Relaxed structures from a DFT study of the ligand transfer F* + Al(CH3)3 → CH3* + AlF(CH3)2, which hands CH3 to a top Hf atom (originally bonded to 6 F) on amorphous HfOF2

They can include metastable forms and reference structures, such as a clean host or a free molecule. Learned potentials proposed many of the starting structures, and made any amorphous part.

A slab (AlC3F52H9Hf26O26), relaxed in r2SCAN+rVV10 with the first 36 atoms held:
117
Lattice="11.8 0 0 0 11.8 0 0 0 27.5" pbc="T T F"
F 8.302 3.018 6
F 3.425 2.494 6.614
F 1.346 1.052 7.099
F 0.21 4.776 7.08
F 6.943 0.965 7.198
F 10.165 1.207 7.404
F 5.303 10.45 7.397
O 11.278 10.572 7.471
O 2.032 9.123 7.688
Hf 8.49 2.426 7.787
F 11.496 7.227 7.981
Hf 2.991 1.745 8.289
F 5.58 5.36 8.307
F 3.144 11.524 8.331
F 10.253 3.521 8.374
Hf 11.736 0.439 8.486
Hf 0.27 9.194 8.462
Hf 3.799 9.376 8.499
O 4.122 7.472 8.623
O 7.626 3.801 8.783
Hf 11.379 5.32 8.775
F 4.939 1.356 8.904
F 7.758 10.149 8.856
Hf 6.371 11.631 8.862
F 3.465 3.66 9.016
F 1.748 5.72 8.99
F 9.46 5.774 9.131
O 8.056 1.02 9.328
O 1.35 1.747 9.431
Hf 3.831 5.732 9.371
F 10.28 8.85 9.618
Hf 7.201 5.455 9.745
O 7.505 7.398 9.68
O 0.691 10.729 9.743
O 5.174 10.18 9.813
O 10.751 1.074 10.111
F 0.124 4.132 10.293
F 2.734 9.271 10.299
Hf 8.411 8.904 10.475
F 11.479 6.663 10.571
O 5.388 5.459 10.712
F 6.273 0.179 10.895
F 9.174 10.896 10.961
Hf 8.941 1.125 11.11
F 3.424 11.635 11.133
Hf 0.359 2.267 11.214
F 3.123 6.313 11.172
F 9.789 2.923 11.321
F 7.257 2.507 11.534
F 7.977 5.144 11.598
F 4.836 8.179 11.607
Hf 1.59 10.538 11.647
O 2.184 2.939 11.743
O 7.034 9.585 11.771
Hf 5.036 10.334 11.871
O 0.438 9.017 12.13
F 4.774 2.535 12.175
O 9.192 8.135 12.164
O 0.827 0.515 12.265
Hf 4.877 6.258 12.533
Hf 11.122 7.388 12.459
F 7.828 0.623 12.829
F 10.224 0.779 12.842
O 3.182 10.014 12.932
O 11.646 2.968 13.069
O 9.997 5.621 13.109
F 5.323 0.259 13.153
F 6.137 4.461 13.211
O 6.706 6.894 13.162
Hf 6.414 2.034 13.331
O 0.671 6.07 13.28
Hf 3.117 3.044 13.368
O 3.583 4.953 13.424
Hf 7.497 8.754 13.569
Hf 8.071 5.404 13.796
O 5.607 9.518 13.799
O 3.804 7.326 13.872
F 8.859 10.334 13.875
F 7.995 3.2 13.953
Hf 11.774 1.11 14.161
Hf 11.322 4.571 14.274
F 2.026 1.599 14.386
F 10.984 8.177 14.429
F 4.853 2.462 14.591
F 1.686 4.066 14.596
Hf 2.259 6.237 14.625
F 8.564 7.278 14.657
Hf 3.775 9.198 14.679
O 0.494 11.099 14.774
F 7.133 0.858 15.109
O 1.865 8.265 15.123
F 9.994 0.734 15.329
F 9.52 4.651 15.271
H 5.495 7.715 15.422
F 11.494 2.712 15.477
F 6.971 5.44 15.528
F 7.409 9.577 15.615
F 0.334 5.773 15.731
Hf 0.296 9.408 15.652
Hf 8.507 11.261 15.76
F 3.252 10.536 15.966
F 10.087 10.023 16.178
F 3.007 5.69 16.287
C 5.234 7.81 16.476
H 4.223 7.482 16.721
H 5.53 8.758 16.921
Al 6.48 6.298 17.169
H 8.574 7.847 17.251
H 4.86 4.313 17.409
F 0.618 9.491 17.505
F 8.155 11.561 17.573
H 8.965 6.218 17.791
C 8.192 6.994 17.818
C 5.573 4.822 18.064
H 6.289 4.072 18.417
H 5.004 5.151 18.938
H 8.114 7.317 18.861

A slab (AlC3F52H9Hf26O26), relaxed in r2SCAN+rVV10 with the first 36 atoms held:
117
Lattice="11.8 0 0 0 11.8 0 0 0 27.5" pbc="T T F"
F 8.302 3.018 6
F 3.425 2.494 6.614
F 1.346 1.052 7.099
F 0.21 4.776 7.08
F 6.943 0.965 7.198
F 10.165 1.207 7.404
F 5.303 10.45 7.397
O 11.278 10.572 7.471
O 2.032 9.123 7.688
Hf 8.49 2.426 7.787
F 11.496 7.227 7.981
Hf 2.991 1.745 8.289
F 5.58 5.36 8.307
F 3.144 11.524 8.331
F 10.253 3.521 8.374
Hf 11.736 0.439 8.486
Hf 0.27 9.194 8.462
Hf 3.799 9.376 8.499
O 4.122 7.472 8.623
O 7.626 3.801 8.783
Hf 11.379 5.32 8.775
F 4.939 1.356 8.904
F 7.758 10.149 8.856
Hf 6.371 11.631 8.862
F 3.465 3.66 9.016
F 1.748 5.72 8.99
F 9.46 5.774 9.131
O 8.056 1.02 9.328
O 1.35 1.747 9.431
Hf 3.831 5.732 9.371
F 10.28 8.85 9.618
Hf 7.201 5.455 9.745
O 7.505 7.398 9.68
O 0.691 10.729 9.743
O 5.174 10.18 9.813
O 10.751 1.074 10.111
F 0.124 4.131 10.293
F 2.734 9.271 10.298
Hf 8.411 8.904 10.475
F 11.479 6.663 10.57
O 5.388 5.459 10.712
F 6.275 0.177 10.895
F 9.174 10.896 10.962
Hf 8.94 1.125 11.11
F 3.424 11.636 11.132
Hf 0.359 2.267 11.214
F 3.123 6.314 11.171
F 9.788 2.923 11.322
F 7.256 2.507 11.533
F 7.977 5.145 11.599
F 4.836 8.179 11.606
Hf 1.59 10.537 11.646
O 2.184 2.939 11.743
O 7.034 9.584 11.77
Hf 5.037 10.335 11.871
O 0.438 9.016 12.129
F 4.774 2.536 12.176
O 9.192 8.134 12.163
O 0.828 0.515 12.264
Hf 4.876 6.26 12.532
Hf 11.122 7.388 12.458
F 7.829 0.625 12.831
F 10.225 0.778 12.842
O 3.183 10.016 12.931
O 11.645 2.967 13.069
O 9.997 5.62 13.109
F 5.325 0.259 13.152
F 6.139 4.457 13.215
O 6.705 6.892 13.164
Hf 6.415 2.037 13.333
O 0.672 6.071 13.279
Hf 3.116 3.045 13.368
O 3.584 4.954 13.423
Hf 7.497 8.752 13.568
Hf 8.072 5.402 13.797
O 5.608 9.519 13.799
O 3.804 7.327 13.873
F 8.859 10.334 13.873
F 7.999 3.197 13.956
Hf 11.774 1.11 14.162
Hf 11.322 4.571 14.273
F 2.026 1.6 14.386
F 10.984 8.176 14.427
F 4.852 2.461 14.592
F 1.686 4.067 14.595
Hf 2.259 6.239 14.624
F 8.565 7.277 14.655
Hf 3.776 9.2 14.678
O 0.495 11.099 14.773
F 7.132 0.855 15.109
O 1.866 8.268 15.124
F 9.995 0.733 15.331
F 9.521 4.653 15.272
H 5.495 7.717 15.422
F 11.494 2.712 15.477
F 6.973 5.442 15.533
F 7.41 9.573 15.612
F 0.334 5.775 15.731
Hf 0.294 9.408 15.651
Hf 8.507 11.259 15.757
F 3.265 10.542 15.966
F 10.087 10.019 16.176
F 3.007 5.691 16.287
C 5.233 7.816 16.475
H 4.221 7.492 16.72
H 5.529 8.766 16.916
Al 6.48 6.307 17.172
H 8.599 7.826 17.222
H 4.835 4.349 17.439
F 0.618 9.494 17.503
F 8.156 11.546 17.571
H 8.952 6.214 17.833
C 8.194 7.004 17.818
C 5.575 4.837 18.078
H 6.289 4.073 18.401
H 8.108 7.37 18.846
H 5.039 5.166 18.974

A slab (AlC3F52H9Hf26O26), relaxed in r2SCAN+rVV10 with the first 36 atoms held:
117
Lattice="11.8 0 0 0 11.8 0 0 0 27.5" pbc="T T F"
F 8.302 3.018 6
F 3.425 2.494 6.614
F 1.346 1.052 7.099
F 0.21 4.776 7.08
F 6.943 0.965 7.198
F 10.165 1.207 7.404
F 5.303 10.45 7.397
O 11.278 10.572 7.471
O 2.032 9.123 7.688
Hf 8.49 2.426 7.787
F 11.496 7.227 7.981
Hf 2.991 1.745 8.289
F 5.58 5.36 8.307
F 3.144 11.524 8.331
F 10.253 3.521 8.374
Hf 11.736 0.439 8.486
Hf 0.27 9.194 8.462
Hf 3.799 9.376 8.499
O 4.122 7.472 8.623
O 7.626 3.801 8.783
Hf 11.379 5.32 8.775
F 4.939 1.356 8.904
F 7.758 10.149 8.856
Hf 6.371 11.631 8.862
F 3.465 3.66 9.016
F 1.748 5.72 8.99
F 9.46 5.774 9.131
O 8.056 1.02 9.328
O 1.35 1.747 9.431
Hf 3.831 5.732 9.371
F 10.28 8.85 9.618
Hf 7.201 5.455 9.745
O 7.505 7.398 9.68
O 0.691 10.729 9.743
O 5.174 10.18 9.813
O 10.751 1.074 10.111
F 0.122 4.133 10.294
F 2.73 9.267 10.292
Hf 8.413 8.899 10.492
F 11.5 6.668 10.559
O 5.392 5.481 10.726
F 6.276 0.169 10.893
F 9.162 10.897 10.967
Hf 8.939 1.132 11.113
F 3.419 11.644 11.092
Hf 0.358 2.271 11.218
F 3.126 6.315 11.182
F 9.803 2.922 11.332
F 7.236 2.492 11.493
F 8.002 5.117 11.577
Hf 1.57 10.559 11.616
O 2.183 2.954 11.742
F 4.774 8.181 11.671
O 7.023 9.565 11.787
Hf 5.061 10.359 11.86
O 0.442 9.032 12.131
F 4.759 2.534 12.168
O 9.2 8.129 12.174
O 0.818 0.517 12.266
Hf 11.146 7.377 12.453
Hf 4.884 6.269 12.563
F 7.82 0.627 12.81
F 10.222 0.785 12.849
O 3.163 10.081 12.897
F 5.313 0.261 13.128
O 11.676 2.962 13.081
O 10.049 5.615 13.079
O 6.729 6.855 13.147
F 6.145 4.41 13.181
Hf 6.417 2.055 13.321
O 0.722 6.099 13.3
Hf 3.117 3.063 13.367
O 3.57 4.989 13.439
Hf 7.486 8.728 13.603
F 8.07 3.156 13.842
Hf 8.112 5.368 13.762
O 5.587 9.482 13.804
F 8.806 10.336 13.905
O 3.984 7.297 14.126
Hf 11.767 1.101 14.176
Hf 11.377 4.582 14.264
F 2.036 1.603 14.365
F 10.944 8.15 14.411
F 4.847 2.467 14.579
Hf 3.707 9.236 14.574
F 1.725 4.079 14.653
Hf 2.298 6.256 14.706
F 8.538 7.224 14.682
O 0.546 11.097 14.81
O 1.843 8.316 15.048
F 7.067 0.8 15.06
F 9.591 4.615 15.215
F 10.003 0.664 15.331
F 11.519 2.686 15.48
F 7.104 5.102 15.481
Hf 0.223 9.398 15.634
F 7.376 9.541 15.63
F 0.356 5.799 15.741
Hf 8.446 11.269 15.805
F 3.778 10.314 16.144
F 10.054 10.001 16.159
H 8.652 2.614 16.333
F 2.967 5.809 16.411
C 8.072 2.793 17.243
H 7.235 2.089 17.29
Al 7.381 4.662 17.37
H 9.609 6.036 17.403
H 4.872 4.05 17.505
F 0.636 9.443 17.464
H 8.205 7.095 17.551
F 8.11 11.328 17.635
C 8.614 6.123 17.852
C 5.538 4.743 18.031
H 5.069 5.729 17.978
H 8.727 2.564 18.09
H 8.766 6.183 18.935
H 5.509 4.446 19.086

A slab (CF51H3Hf26O26), relaxed in r2SCAN+rVV10 with the first 36 atoms held:
107
Lattice="11.8 0 0 0 11.8 0 0 0 27.5" pbc="T T F"
F 8.302 3.018 6
F 3.425 2.494 6.614
F 1.346 1.052 7.099
F 0.21 4.776 7.08
F 6.943 0.965 7.198
F 10.165 1.207 7.404
F 5.303 10.45 7.397
O 11.278 10.572 7.471
O 2.032 9.123 7.688
Hf 8.49 2.426 7.787
F 11.496 7.227 7.981
Hf 2.991 1.745 8.289
F 5.58 5.36 8.307
F 3.144 11.524 8.331
F 10.253 3.521 8.374
Hf 11.736 0.439 8.486
Hf 0.27 9.194 8.462
Hf 3.799 9.376 8.499
O 4.122 7.472 8.623
O 7.626 3.801 8.783
Hf 11.379 5.32 8.775
F 4.939 1.356 8.904
F 7.758 10.149 8.856
Hf 6.371 11.631 8.862
F 3.465 3.66 9.016
F 1.748 5.72 8.99
F 9.46 5.774 9.131
O 8.056 1.02 9.328
O 1.35 1.747 9.431
Hf 3.831 5.732 9.371
F 10.28 8.85 9.618
Hf 7.201 5.455 9.745
O 7.505 7.398 9.68
O 0.691 10.729 9.743
O 5.174 10.18 9.813
O 10.751 1.074 10.111
F 0.115 4.138 10.297
F 2.727 9.271 10.293
Hf 8.416 8.893 10.487
F 11.505 6.668 10.565
O 5.386 5.481 10.725
F 6.293 0.165 10.9
F 9.162 10.894 10.972
Hf 8.938 1.121 11.119
F 3.43 11.651 11.095
Hf 0.349 2.277 11.216
F 3.119 6.327 11.176
F 9.817 2.909 11.346
F 7.249 2.48 11.486
F 8.006 5.115 11.565
Hf 1.568 10.558 11.618
O 2.172 2.98 11.728
F 4.761 8.195 11.664
O 7.021 9.563 11.775
Hf 5.065 10.376 11.862
F 4.749 2.521 12.151
O 9.201 8.104 12.154
O 0.438 9.04 12.154
O 0.831 0.527 12.263
Hf 4.878 6.292 12.548
Hf 11.141 7.365 12.459
F 10.24 0.769 12.846
F 7.836 0.642 12.855
O 3.162 10.101 12.905
F 5.349 0.273 13.146
O 11.679 2.969 13.093
O 10.064 5.626 13.126
O 6.723 6.85 13.124
F 6.155 4.353 13.152
Hf 6.422 2.099 13.318
Hf 3.119 3.078 13.345
O 0.737 6.108 13.318
O 3.582 5.003 13.433
Hf 7.483 8.717 13.583
F 8.102 3.156 13.849
Hf 8.084 5.361 13.81
O 5.584 9.486 13.793
F 8.873 10.244 13.846
O 3.98 7.312 14.12
Hf 11.785 1.119 14.171
Hf 11.381 4.59 14.286
F 2.056 1.611 14.352
F 10.944 8.146 14.422
F 4.834 2.476 14.569
Hf 3.711 9.244 14.574
F 1.744 4.087 14.656
Hf 2.311 6.258 14.713
F 8.533 7.262 14.685
O 0.56 11.12 14.825
F 7.103 0.945 15.127
O 1.851 8.326 15.066
F 9.992 0.74 15.317
F 9.616 4.601 15.275
F 7.08 5.176 15.422
F 11.57 2.683 15.502
Hf 0.22 9.407 15.611
F 7.359 9.608 15.597
Hf 8.449 11.313 15.707
F 0.385 5.803 15.765
F 10.056 10.054 16.123
F 3.832 10.275 16.179
F 3.023 5.798 16.409
F 0.57 9.406 17.462
C 8.142 11.52 17.836
H 7.11 0.04 18.024
H 8.8 0.497 18.247
H 8.318 10.603 18.403

A slab (AlC3F52H9Hf26O26), relaxed in r2SCAN+rVV10 with the first 36 atoms held:
117
Lattice="11.8 0 0 0 11.8 0 0 0 27.5" pbc="T T F"
F 8.302 3.018 6
F 3.425 2.494 6.614
F 1.346 1.052 7.099
F 0.21 4.776 7.08
F 6.943 0.965 7.198
F 10.165 1.207 7.404
F 5.303 10.45 7.397
O 11.278 10.572 7.471
O 2.032 9.123 7.688
Hf 8.49 2.426 7.787
F 11.496 7.227 7.981
Hf 2.991 1.745 8.289
F 5.58 5.36 8.307
F 3.144 11.524 8.331
F 10.253 3.521 8.374
Hf 11.736 0.439 8.486
Hf 0.27 9.194 8.462
Hf 3.799 9.376 8.499
O 4.122 7.472 8.623
O 7.626 3.801 8.783
Hf 11.379 5.32 8.775
F 4.939 1.356 8.904
F 7.758 10.149 8.856
Hf 6.371 11.631 8.862
F 3.465 3.66 9.016
F 1.748 5.72 8.99
F 9.46 5.774 9.131
O 8.056 1.02 9.328
O 1.35 1.747 9.431
Hf 3.831 5.732 9.371
F 10.28 8.85 9.618
Hf 7.201 5.455 9.745
O 7.505 7.398 9.68
O 0.691 10.729 9.743
O 5.174 10.18 9.813
O 10.751 1.074 10.111
F 0.139 4.147 10.288
F 2.737 9.282 10.298
Hf 8.412 8.895 10.501
F 11.476 6.654 10.602
O 5.391 5.445 10.71
F 6.284 0.155 10.9
F 9.158 10.891 10.966
Hf 8.94 1.125 11.108
F 3.436 11.638 11.148
Hf 0.347 2.284 11.194
F 3.131 6.293 11.183
F 9.82 2.923 11.316
F 7.268 2.475 11.503
F 8.012 5.136 11.572
F 4.834 8.157 11.619
Hf 1.57 10.55 11.639
O 2.185 2.972 11.723
O 7.02 9.551 11.816
Hf 5.042 10.321 11.877
O 0.444 9.012 12.111
O 0.831 0.551 12.22
F 4.785 2.459 12.155
O 9.207 8.096 12.165
Hf 4.914 6.234 12.525
Hf 11.126 7.391 12.494
F 7.84 0.596 12.827
F 10.221 0.805 12.826
O 3.161 10.002 12.911
O 11.679 2.997 13.071
F 6.177 4.346 13.139
F 5.36 0.218 13.17
O 10.069 5.625 13.168
O 6.718 6.839 13.169
Hf 6.456 2.036 13.332
Hf 3.15 3.001 13.323
O 0.748 6.05 13.3
O 3.64 4.922 13.434
Hf 7.464 8.713 13.627
Hf 8.091 5.349 13.817
F 8.864 10.232 13.847
F 8.11 3.13 13.859
O 3.838 7.302 13.893
O 5.557 9.456 13.864
Hf 11.769 1.13 14.131
F 2.062 1.559 14.338
Hf 11.375 4.556 14.301
F 11.065 8.204 14.455
F 4.876 2.429 14.583
Hf 2.292 6.166 14.593
Hf 3.688 9.15 14.64
O 0.384 11.09 14.588
F 1.81 4.023 14.673
F 8.551 7.25 14.696
F 7.167 0.873 15.116
O 1.84 8.109 15.066
F 9.993 0.812 15.324
F 9.62 4.575 15.299
F 7.083 5.13 15.427
F 11.595 2.7 15.497
Hf 0.444 9.471 15.631
F 7.405 9.585 15.629
Hf 8.561 11.267 15.732
F 0.501 5.692 15.791
F 2.534 10.365 15.806
F 10.173 10.083 16.113
F 3.326 5.94 16.385
F 4.437 8.366 16.455
H 6.536 6.227 17.39
F 0.512 9.509 17.52
Al 4.103 7.029 17.646
C 8.156 11.479 17.851
H 7.114 11.77 18.028
C 5.809 6.312 18.199
H 8.785 0.475 18.272
H 1.666 7.332 18.427
H 8.353 10.571 18.427
H 5.704 5.314 18.637
C 2.659 7.557 18.825
H 6.248 6.946 18.976
H 2.661 8.625 19.056
H 2.744 7.027 19.779

A slab (AlC3F52H9Hf26O26), relaxed in r2SCAN+rVV10 with the first 36 atoms held:
117
Lattice="11.8 0 0 0 11.8 0 0 0 27.5" pbc="T T F"
F 8.302 3.018 6
F 3.425 2.494 6.614
F 1.346 1.052 7.099
F 0.21 4.776 7.08
F 6.943 0.965 7.198
F 10.165 1.207 7.404
F 5.303 10.45 7.397
O 11.278 10.572 7.471
O 2.032 9.123 7.688
Hf 8.49 2.426 7.787
F 11.496 7.227 7.981
Hf 2.991 1.745 8.289
F 5.58 5.36 8.307
F 3.144 11.524 8.331
F 10.253 3.521 8.374
Hf 11.736 0.439 8.486
Hf 0.27 9.194 8.462
Hf 3.799 9.376 8.499
O 4.122 7.472 8.623
O 7.626 3.801 8.783
Hf 11.379 5.32 8.775
F 4.939 1.356 8.904
F 7.758 10.149 8.856
Hf 6.371 11.631 8.862
F 3.465 3.66 9.016
F 1.748 5.72 8.99
F 9.46 5.774 9.131
O 8.056 1.02 9.328
O 1.35 1.747 9.431
Hf 3.831 5.732 9.371
F 10.28 8.85 9.618
Hf 7.201 5.455 9.745
O 7.505 7.398 9.68
O 0.691 10.729 9.743
O 5.174 10.18 9.813
O 10.751 1.074 10.111
F 0.124 4.122 10.281
F 2.743 9.273 10.294
Hf 8.417 8.895 10.485
F 11.49 6.624 10.62
O 5.388 5.481 10.722
F 6.285 0.162 10.9
F 9.16 10.894 10.961
Hf 8.931 1.123 11.117
F 3.431 11.638 11.102
Hf 0.345 2.267 11.21
F 3.123 6.308 11.188
F 9.797 2.914 11.332
F 7.221 2.475 11.485
F 8.001 5.109 11.565
Hf 1.571 10.544 11.618
O 2.161 2.996 11.749
F 4.772 8.179 11.665
O 7.026 9.561 11.78
Hf 5.066 10.356 11.862
O 0.473 8.984 12.061
O 0.834 0.525 12.246
F 4.721 2.518 12.166
O 9.203 8.112 12.16
Hf 4.904 6.272 12.548
Hf 11.12 7.399 12.512
F 7.823 0.629 12.84
F 10.232 0.759 12.816
O 3.165 10.086 12.915
F 5.328 0.256 13.147
O 11.658 2.96 13.078
F 6.122 4.397 13.137
O 10.065 5.602 13.124
O 6.736 6.861 13.12
Hf 6.4 2.065 13.312
Hf 3.098 3.08 13.367
O 3.576 5.01 13.454
O 0.685 6.154 13.538
Hf 7.499 8.724 13.595
F 8.049 3.149 13.83
Hf 8.078 5.354 13.795
O 5.595 9.479 13.801
F 8.866 10.259 13.864
O 4.007 7.32 14.125
Hf 11.772 1.056 14.156
Hf 11.349 4.524 14.276
F 2.037 1.609 14.357
F 10.976 8.309 14.359
F 4.829 2.483 14.575
Hf 3.724 9.266 14.596
F 1.717 4.122 14.689
Hf 2.372 6.287 14.712
F 8.563 7.248 14.673
O 0.483 11.051 14.717
F 7.091 0.924 15.109
F 9.572 4.505 15.232
O 1.893 8.325 15.163
F 9.947 0.774 15.284
F 7.071 5.188 15.41
F 11.575 2.644 15.491
F 7.389 9.585 15.621
Hf 8.452 11.313 15.743
Hf 0.269 9.425 15.802
F 0.142 5.55 16.066
F 10.09 10.167 16.226
F 3.947 10.344 16.153
F 2.901 5.8 16.462
F 11.295 7.859 16.984
H 8.837 5.93 17.338
F 1.018 10.109 17.398
Al 11.375 6.224 17.701
C 8.035 11.599 17.845
H 6.958 11.752 17.992
H 9.523 4.509 18.099
C 9.58 5.6 18.066
H 8.539 0.704 18.208
H 8.344 10.771 18.487
H 1.859 6.877 18.675
C 1.072 6.162 18.927
H 1.544 5.176 18.955
H 9.256 5.958 19.049
H 0.742 6.388 19.945

A slab (CF51H3Hf26O26), relaxed in r2SCAN+rVV10 with the first 36 atoms held:
107
Lattice="11.8 0 0 0 11.8 0 0 0 27.5" pbc="T T F"
F 8.302 3.018 6
F 3.425 2.494 6.614
F 1.346 1.052 7.099
F 0.21 4.776 7.08
F 6.943 0.965 7.198
F 10.165 1.207 7.404
F 5.303 10.45 7.397
O 11.278 10.572 7.471
O 2.032 9.123 7.688
Hf 8.49 2.426 7.787
F 11.496 7.227 7.981
Hf 2.991 1.745 8.289
F 5.58 5.36 8.307
F 3.144 11.524 8.331
F 10.253 3.521 8.374
Hf 11.736 0.439 8.486
Hf 0.27 9.194 8.462
Hf 3.799 9.376 8.499
O 4.122 7.472 8.623
O 7.626 3.801 8.783
Hf 11.379 5.32 8.775
F 4.939 1.356 8.904
F 7.758 10.149 8.856
Hf 6.371 11.631 8.862
F 3.465 3.66 9.016
F 1.748 5.72 8.99
F 9.46 5.774 9.131
O 8.056 1.02 9.328
O 1.35 1.747 9.431
Hf 3.831 5.732 9.371
F 10.28 8.85 9.618
Hf 7.201 5.455 9.745
O 7.505 7.398 9.68
O 0.691 10.729 9.743
O 5.174 10.18 9.813
O 10.751 1.074 10.111
F 0.115 4.137 10.297
F 2.727 9.271 10.293
Hf 8.415 8.893 10.487
F 11.505 6.667 10.565
O 5.387 5.482 10.724
F 6.292 0.166 10.9
F 9.162 10.895 10.972
Hf 8.938 1.122 11.118
F 3.43 11.65 11.096
Hf 0.349 2.276 11.216
F 3.12 6.325 11.177
F 9.815 2.909 11.346
F 7.246 2.481 11.484
F 8.005 5.116 11.566
Hf 1.567 10.558 11.618
O 2.172 2.978 11.729
F 4.763 8.193 11.665
O 7.021 9.562 11.775
Hf 5.064 10.374 11.862
F 4.748 2.522 12.151
O 9.2 8.103 12.155
O 0.438 9.038 12.152
O 0.831 0.527 12.264
Hf 4.879 6.287 12.549
Hf 11.14 7.364 12.459
F 10.239 0.769 12.846
F 7.834 0.642 12.852
O 3.161 10.098 12.904
F 5.347 0.273 13.146
O 11.679 2.968 13.093
F 6.15 4.362 13.15
O 10.063 5.625 13.127
O 6.722 6.851 13.126
Hf 6.42 2.097 13.315
Hf 3.117 3.077 13.347
O 0.736 6.107 13.319
O 3.579 5.001 13.434
Hf 7.484 8.716 13.583
F 8.096 3.157 13.844
Hf 8.083 5.362 13.811
O 5.584 9.487 13.794
F 8.871 10.247 13.846
O 3.979 7.311 14.119
Hf 11.784 1.118 14.171
Hf 11.379 4.589 14.286
F 2.055 1.61 14.353
F 10.944 8.148 14.421
F 4.836 2.478 14.569
Hf 3.712 9.243 14.573
F 1.742 4.086 14.657
Hf 2.309 6.258 14.713
F 8.533 7.261 14.687
O 0.559 11.119 14.825
F 7.104 0.943 15.125
O 1.85 8.324 15.067
F 9.991 0.739 15.32
F 9.615 4.598 15.274
F 7.082 5.165 15.423
F 11.568 2.683 15.502
Hf 0.22 9.407 15.613
F 7.362 9.604 15.597
Hf 8.448 11.312 15.707
F 0.383 5.802 15.765
F 10.057 10.053 16.124
F 3.831 10.275 16.178
F 3.023 5.794 16.408
F 0.569 9.407 17.464
C 8.122 11.52 17.832
H 7.06 11.727 18.016
H 8.688 0.572 18.229
H 8.395 10.639 18.417
